DFT results

| Compound | Symmetry | Theory | Remark | Result |
|---|---|---|---|---|
| Ni(111) on top of bismite-structured Bi2O3(−101) | - | r2SCAN+rVV10 | this method failed a lab check: a work of adhesion's change between two substrates | W_sep 1.12 J m⁻²; adhesion work (no more than twice the surface energy of the metal) 1.12 J m⁻²; wetting angle θ 123 degrees |
| Ca3Lu4O9 (01-12) | R32, #155 | DFT (r2SCAN) | - | surface formation energy 1.18 J m⁻² |